Si0.5Ge0.5(100)-(2×1), with one H on each dimer atom versus amorphous HfO2 with 6.7 OH per nm², initial uptake of tetrakis(dimethylamido)hafnium after the inhibitor butanethiol (100 Pa; a layer with a one-molecule gap in each cell wherever it stays), P_prec = 10 Pa
functional: transition-state theory on r2SCAN+rVV10 (no better than guessing on published processes)
remark: this method missed its lab check on sticking probabilities; first steps on ideal surfaces, not a film's selectivity; one patch of a glass that a learned potential made; this approach missed its lab check on selectivity; uptake on H-terminated SiGe may be too low; uptake on HfO2 is rough
log10 of the uptake rate on H-terminated SiGe over that on HfO2 (150 °C): -2.8
log10 of the uptake rate on H-terminated SiGe over that on HfO2 (250 °C): -3.3